Simulation summary

With r2SCAN, we obtain for Au4MnTe4 (I-42m, #121) a volume of 28 Å³/atom.
With MS0, we obtain for Cd2Fe3Ge (R-3m, #166) a net moment of 1.1 μB/atom.